First-principles data

tetragonal Ba3HfTi2O9 (space group P4/mmm, No. 123) / rSCAN / me*: 0.72 m_0
rhombohedral ordered Sc0.5Al0.5N (space group R-3m, No. 166) / PW91 / me*: 0.38 m_0
orthorhombic CsPbF2I (space group Pmmm, No. 47) / DFT (PBE) / me*: 0.48 m_0
MgHgSnGeO6 (space group R3) / DFT-LDA / me*: 0.20 m_0
trigonal ordered WS1.75Se0.25 (space group P3m1, No. 156), +1% biaxial strain in the (0001) plane / PBE+D3(BJ) (remark: doubtful) / me*: 0.44 m_0
monoclinic Sc3Ga3AlN7 (space group Cm, No. 8) / r2SCAN meta-GGA / me*: 0.47 m_0
triclinic Al5GaAs4Sb2 (space group P1, No. 1), +2% biaxial strain in the (100) plane, other dimensions held / DFT (PBE) / me*: 0.06 m_0
trigonal Pb2SbBr (space group P3m1, No. 156), +1.5% biaxial strain in the (0001) plane, other dimensions held / GLLB-SC / me*: 0.38 m_0